r²SCAN predicts that the Au1 Cu4 Th1 (331) surface (F-43m) has a surface energy per unit area of 1.71 J/m2. r²SCAN gives the Al1 C1 Li1 (001) surface (P4/nmm) a valence band maximum below the vacuum level of 2.32 eV. r2SCAN+rVV10 gives Al2 Fe1 Mg1 Os2 Ru3 Si7 (P-1) a D_calc of 7.70 g cm⁻³, a decomposition energy (negative if stable) of 18 meV per atom and a cohesive energy (E_coh) of 5.86 eV/atom. r²SCAN predicts that Sc18Co8Ga4GeSi (P4/mmm) has a decomposition energy (negative if stable) of 67 meV per atom and a DOS(E_F) of 0.44 per eV per atom. r²SCAN gives Hf1 Pd1 S6 Ti2 (R-3) a formation energy per atom of -1.43 eV/atom. r²SCAN predicts that Al3 C3 N7 (R3) has a formation energy per atom of -0.61 eV/atom. r²SCAN gives Au3 Ca1 Cu1 Si4 Y3 (Cmcm) a magnetization M of 0.00 μB per atom. HSE06 gives C3 Lu2 Y2 (I2_13) a theoretical direct band gap of 1.14 eV and a theoretical band gap with SOC of 1.13 eV. r²SCAN gives Au1 Cu1 Pd1 Zr1 (Pmn2_1) a D_calc of 11.73 g cm⁻³, a cohesive energy (E_coh) of 4.82 eV/atom and a DOS(E_F) of 0.461 per eV per atom. optB86b-vdW gives the Te2 Zr3 (001) surface (I4/mmm) a surface energy per unit area of 0.25 J/m2. r²SCAN predicts that Al2 Ba1 C2 (P-3m1) has a bulk modulus of 112 GPa. r2SCAN+rVV10 with the RPA's correction gives a neutral vacancy on the cadmium sublattice in Cd2 Cu1 In1 Se4 (I-42m) a formation energy of a neutral Cd vacancy including the random phase approximation correction of 2.44 eV. HSE06 predicts that Ba7 Gd1 K1 O32 Sr7 (P1) has a theoretical electronic band gap of 4.72 eV. r²SCAN gives C2 Cr2 Mn1 (Pnma) a theoretical electronic band gap of 0.00 eV. r²SCAN gives Pd2 Sc1 Ti1 (Fm-3m) a magnetization M of 0.00 μB per atom. r2SCAN+rVV10 gives RaB6 (Pm-3m) a D_calc of 6.02 g cm⁻³, a decomposition energy (negative if stable) of -422 meV per atom and a cohesive energy (E_coh) of 6.06 eV/atom. HSE06 predicts that Ga1 Ge2 P1 (R3m) has an atomic volume of 21.7 Å3/atom. r²SCAN gives the hydrogen interstitial in Al1 Li1 N4 Si1 Sn1 (P2_1/c) an effective volume of one added hydrogen atom of 7.1 Å^3 and a change in total magnetization of the cell upon insertion of one H atom of 0.00 μB. DD-r2SCANH with spin-orbit coupling gives TlAg3CdTiO6 (P-6c2) a theoretical electronic band gap of 2.25 eV. r²SCAN gives the Hf2 In2 N1 (0001) surface (P-3m1) (remark: on (0001), next to In) a dissociative adsorption barrier of gas-phase H2 (r2SCAN) of 0.75 eV, a r²SCAN transition state energy for dissociative chemisorption of H2 of 0.75 eV and a r2SCAN dissociative adsorption energy of H2 (adjacent fragments) of 0.04 eV. r2SCAN+rVV10 gives Cu1 Li1 Lu2 Se4 (Pm) a donor level depth E_C − E_D (hydrogenic model) of 74.8 meV, an effective Bohr radius of a hydrogenic donor of 7.7 Å and an ε_static (point-charge screening) of 12.8. r²SCAN gives the Ba1 Pt5 (21-31) surface (P6/mmm) a workfunction of 4.26 eV. r²SCAN gives O1 Zr3 (C2/m) a weighted surface energy γ̄ (Wulff shape) of 1.54 J/m2, a fractional area of the dominant set of symmetry-equivalent faces on the Wulff polyhedron of 34 %, an equilibrium crystal shape (ECS) flatness of 1.26, a crystal elongation from the Wulff construction of 1, a sphericity of the Wulff shape of 0.92 and an E_f of a 5 nm nanoparticle of -1.182 eV/atom. r²SCAN predicts that N2 Te3 Y4 (C2/m) has a formation energy per atom of -1.78 eV/atom.